ordered Ge0.75Si0.25 (Pmn21, No. 31), B substituting for Si (BSi), 1-in-8 replacement by DFT-PBEsol => substitutional energy 0.70 eV